| Formula | Case | Functional | Remark | Result |
|---|---|---|---|---|
| gas-phase reaction Ru(cyclo[CHCHCHCHN])(EtCp) + SiF(OSiH3)3 → Ru(cyclo[CHCHCHCHN])F + Si(OSiH3)3(cyclo[C(CH2CH3)CHCHCHCH]) | second reactant: a molecular model of a fluoride; surface modeled: silica | transition-state theory with Eckart tunneling on PW6B95-D3(BJ)//ωB97X-D3(BJ) | not checked against measurements; in ωB97M-V at 300 °C it's limited by the products' separation, so only an upper bound | log10 of the rate constant in cm³ molecule⁻¹ s⁻¹ (100 °C, high-pressure limit) -64.6; log10 of the rate constant in cm³ molecule⁻¹ s⁻¹ (200 °C, high-pressure limit) -52.8; log10 of the rate constant in cm³ molecule⁻¹ s⁻¹ (300 °C, high-pressure limit) -45.1; log10 of the rate constant in cm³ molecule⁻¹ s⁻¹ (400 °C, high-pressure limit) -39.7 |
| the gas-phase ligand exchange Al(CH3)2Cl + SiF4 → Al(CH3)ClF + SiF3CH3 | - | transition-state theory with Eckart tunneling on PW6B95-D3(BJ)//ωB97X-D3(BJ) | not checked against measurements | log10 of the rate constant in cm³ molecule⁻¹ s⁻¹ (100 °C, high-pressure limit) -20.5; log10 of the rate constant in cm³ molecule⁻¹ s⁻¹ (200 °C, high-pressure limit) -19.3; log10 of the rate constant in cm³ molecule⁻¹ s⁻¹ (300 °C, high-pressure limit) -18.5; log10 of the rate constant in cm³ molecule⁻¹ s⁻¹ (400 °C, high-pressure limit) -17.9 |
| gas-phase protolysis MoHCp(CO)3 + HCl → MoCpCl(CO)3 + H2 | - | transition-state theory with Eckart tunneling on PW6B95-D3(BJ)//ωB97X-D3(BJ) | the same calculation in ωB97M-V missed its lab check on rates | log10 of the rate constant in cm³ molecule⁻¹ s⁻¹ (100 °C, high-pressure limit) -31.9; log10 of the rate constant in cm³ molecule⁻¹ s⁻¹ (200 °C, high-pressure limit) -27.8; log10 of the rate constant in cm³ molecule⁻¹ s⁻¹ (300 °C, high-pressure limit) -25.1; log10 of the rate constant in cm³ molecule⁻¹ s⁻¹ (400 °C, high-pressure limit) -23.2 |
| reaction of Zr(N(CH3)2)4 with Si2H6 in the gas phase to give ZrH(N(CH3)2)3 and CH3N(CH3)SiH2SiH3 | - | transition-state theory with Eckart tunneling on PW6B95-D3(BJ)//ωB97X-D3(BJ) | not checked against measurements | log10 of the rate constant in cm³ molecule⁻¹ s⁻¹ (100 °C, high-pressure limit) -17.6; log10 of the rate constant in cm³ molecule⁻¹ s⁻¹ (200 °C, high-pressure limit) -17.2; log10 of the rate constant in cm³ molecule⁻¹ s⁻¹ (300 °C, high-pressure limit) -16.9; log10 of the rate constant in cm³ molecule⁻¹ s⁻¹ (400 °C, high-pressure limit) -16.7 |
| gas-phase reaction Mo(CH2CHCH2)Cp(CO)2 + SiH2Cl2 → MoHCp(CO)2 + SiHCl2CH2CHCH2 | - | transition-state theory with Eckart tunneling on PW6B95-D3(BJ)//ωB97X-D3(BJ) | not checked against measurements; part of the path wasn't followed, so the barrier may be higher | log10 of the rate constant in cm³ molecule⁻¹ s⁻¹ (100 °C, high-pressure limit) -34.4; log10 of the rate constant in cm³ molecule⁻¹ s⁻¹ (200 °C, high-pressure limit) -30.4; log10 of the rate constant in cm³ molecule⁻¹ s⁻¹ (300 °C, high-pressure limit) -27.8; log10 of the rate constant in cm³ molecule⁻¹ s⁻¹ (400 °C, high-pressure limit) -25.9 |
| insertion channel of the gas-phase SiHCl + SiHCl3 reaction leading to SiHCl2SiHCl2 | - | transition-state theory with Eckart tunneling on PW6B95-D3(BJ)//ωB97X-D3(BJ) | the same calculation in ωB97M-V missed its lab check on rates; may be far slower at low pressure | log10 of the rate constant in cm³ molecule⁻¹ s⁻¹ (100 °C, high-pressure limit) -14.3; log10 of the rate constant in cm³ molecule⁻¹ s⁻¹ (200 °C, high-pressure limit) -14.3; log10 of the rate constant in cm³ molecule⁻¹ s⁻¹ (300 °C, high-pressure limit) -14.3; log10 of the rate constant in cm³ molecule⁻¹ s⁻¹ (400 °C, high-pressure limit) -14.3 |
| gas-phase formation of SnF2 and HCl from SnClF and HF by protonolysis | - | transition-state theory with Eckart tunneling on PBE0-D3(BJ)//ωB97X-D3(BJ) | the same calculation in ωB97M-V missed its lab check on rates; overstated, as the saddle lies below the reactants | log10 of the rate constant in cm³ molecule⁻¹ s⁻¹ (100 °C, high-pressure limit) -13.0; log10 of the rate constant in cm³ molecule⁻¹ s⁻¹ (200 °C, high-pressure limit) -12.5; log10 of the rate constant in cm³ molecule⁻¹ s⁻¹ (300 °C, high-pressure limit) -12.4; log10 of the rate constant in cm³ molecule⁻¹ s⁻¹ (400 °C, high-pressure limit) -12.4 |
| gas-phase formation of BBrCl2 and HCl from BCl3 and HBr by protonolysis | - | transition-state theory with Eckart tunneling on ωB97M-V//ωB97X-D3(BJ) | this method missed its lab check on rates | log10 of the rate constant in cm³ molecule⁻¹ s⁻¹ (100 °C, high-pressure limit) -26.7; log10 of the rate constant in cm³ molecule⁻¹ s⁻¹ (200 °C, high-pressure limit) -23.7; log10 of the rate constant in cm³ molecule⁻¹ s⁻¹ (300 °C, high-pressure limit) -21.8; log10 of the rate constant in cm³ molecule⁻¹ s⁻¹ (400 °C, high-pressure limit) -20.3 |
| the gas-phase ligand exchange CrO2Cl2 + SiH2I2 → CrO2ClI + SiH2ClI | - | transition-state theory with Eckart tunneling on PW6B95-D3(BJ)//ωB97X-D3(BJ) | not checked against measurements | log10 of the rate constant in cm³ molecule⁻¹ s⁻¹ (100 °C, high-pressure limit) -28.1; log10 of the rate constant in cm³ molecule⁻¹ s⁻¹ (200 °C, high-pressure limit) -25.4; log10 of the rate constant in cm³ molecule⁻¹ s⁻¹ (300 °C, high-pressure limit) -23.6; log10 of the rate constant in cm³ molecule⁻¹ s⁻¹ (400 °C, high-pressure limit) -22.3 |
| reaction of IrCl(CO)3 with SiHCl3 to form Ir(SiCl3)(CO)3 and HCl in the gas phase | - | transition-state theory with Eckart tunneling on PBE0-D3(BJ)//ωB97X-D3(BJ) | not checked against measurements | log10 of the rate constant in cm³ molecule⁻¹ s⁻¹ (100 °C, high-pressure limit) -20.9; log10 of the rate constant in cm³ molecule⁻¹ s⁻¹ (200 °C, high-pressure limit) -19.9; log10 of the rate constant in cm³ molecule⁻¹ s⁻¹ (300 °C, high-pressure limit) -19.1; log10 of the rate constant in cm³ molecule⁻¹ s⁻¹ (400 °C, high-pressure limit) -18.6 |
| gas-phase abstraction by O from the cobalt complex Co(tmeda)Cl2, yielding Co(CH3N(CH2)CH2CH2N(CH3)CH3)Cl2 and OH | tmeda: tetramethylethylenediamine | transition-state theory with Eckart tunneling on PBE0-D3(BJ)//ωB97X-D3(BJ) | not checked against measurements; a far lower saddle may exist; overstated, as the saddle lies below the reactants; the pair may be trapped as a complex | log10 of the rate constant in cm³ molecule⁻¹ s⁻¹ (100 °C, quartet path, high-pressure limit) -9.2; log10 of the rate constant in cm³ molecule⁻¹ s⁻¹ (200 °C, quartet path, high-pressure limit) -9.2; log10 of the rate constant in cm³ molecule⁻¹ s⁻¹ (300 °C, quartet path, high-pressure limit) -9.2; log10 of the rate constant in cm³ molecule⁻¹ s⁻¹ (400 °C, quartet path, high-pressure limit) -9.1 |
| gas-phase oxidative addition of H2S to the acetylacetonate complex Rh(C2H4)2(acac), yielding RhH(C2H4)2(acac)(SH) | acac: acetylacetonate | transition-state theory with Eckart tunneling on PBE0-D3(BJ)//ωB97X-D3(BJ) | the same calculation in ωB97M-V missed its lab check on rates; may be far slower at low pressure | log10 of the rate constant in cm³ molecule⁻¹ s⁻¹ (100 °C, high-pressure limit) -21.2; log10 of the rate constant in cm³ molecule⁻¹ s⁻¹ (200 °C, high-pressure limit) -19.5; log10 of the rate constant in cm³ molecule⁻¹ s⁻¹ (300 °C, high-pressure limit) -18.3; log10 of the rate constant in cm³ molecule⁻¹ s⁻¹ (400 °C, high-pressure limit) -17.4 |
| gas-phase formation of Si(NH2)2(OCH3)2 and CH3OH from Si(NH2)(OCH3)3 and NH3 by protonolysis | - | transition-state theory with Eckart tunneling on PW6B95-D3(BJ)//ωB97X-D3(BJ) | the same calculation in ωB97M-V missed its lab check on rates | log10 of the rate constant in cm³ molecule⁻¹ s⁻¹ (100 °C, high-pressure limit) -29.8; log10 of the rate constant in cm³ molecule⁻¹ s⁻¹ (200 °C, high-pressure limit) -26.7; log10 of the rate constant in cm³ molecule⁻¹ s⁻¹ (300 °C, high-pressure limit) -24.5; log10 of the rate constant in cm³ molecule⁻¹ s⁻¹ (400 °C, high-pressure limit) -23.0 |
| Ir(acac)(cod)(g) + H2O2(g) → Ir(OOH)(cod)(g) + Hacac(g) | Hacac: acetylacetone (enol), acac: acetylacetonate, cod: 1,5-cyclooctadiene | transition-state theory with Eckart tunneling on PBE0-D3(BJ)//ωB97X-D3(BJ) | the same calculation in ωB97M-V missed its lab check on rates; in ωB97M-V at 300 °C it's limited by the products' separation, so only an upper bound; a species has a lower, rearranged form; a species is a high-lying singlet, not what would really form | log10 of the rate constant in cm³ molecule⁻¹ s⁻¹ (100 °C, high-pressure limit) -23.1; log10 of the rate constant in cm³ molecule⁻¹ s⁻¹ (200 °C, high-pressure limit) -19.9; log10 of the rate constant in cm³ molecule⁻¹ s⁻¹ (300 °C, high-pressure limit) -18.4; log10 of the rate constant in cm³ molecule⁻¹ s⁻¹ (400 °C, high-pressure limit) -17.7 |
| protonolysis reaction PtF6 + CH3C(O)OH → Pt(CH3C(O)O)F5 + HF in the gas phase | - | transition-state theory with Eckart tunneling on PW6B95-D3(BJ)//ωB97X-D3(BJ) | the same calculation in ωB97M-V missed its lab check on rates; overstated, as the saddle lies below the reactants; strong spin-orbit coupling is left out | log10 of the rate constant in cm³ molecule⁻¹ s⁻¹ (100 °C, high-pressure limit) -12.6; log10 of the rate constant in cm³ molecule⁻¹ s⁻¹ (200 °C, high-pressure limit) -12.5; log10 of the rate constant in cm³ molecule⁻¹ s⁻¹ (300 °C, high-pressure limit) -12.5; log10 of the rate constant in cm³ molecule⁻¹ s⁻¹ (400 °C, high-pressure limit) -12.4 |
| HfHCl3 + SiH4 → HfH2Cl2 + SiH3Cl (gas-phase ligand exchange) | - | transition-state theory with Eckart tunneling on CCSD(T)//ωB97X-D3(BJ) | not checked against measurements; its basis overbinds saddles with such heavy atoms, so the barrier is probably too low | log10 of the rate constant in cm³ molecule⁻¹ s⁻¹ (100 °C, high-pressure limit) -28.9; log10 of the rate constant in cm³ molecule⁻¹ s⁻¹ (200 °C, high-pressure limit) -25.7; log10 of the rate constant in cm³ molecule⁻¹ s⁻¹ (300 °C, high-pressure limit) -23.5; log10 of the rate constant in cm³ molecule⁻¹ s⁻¹ (400 °C, high-pressure limit) -22.0 |